## face-centered cubic Hf(110) surface, 14.0 Å thick film
rSCAN results
work function: 3.4 eV
lab value: Hf (P63/mmc): work function = 3.9 eV (commercially pure, 0.2-3% Zr)

## CoIrSi$_{2}$(001) surface [P2$_{1}$], 4.6 Å thick film
PW91 results
remark: doubtful: the k-mesh, or the interpolation on it, may be too coarse
work function: 4.8 eV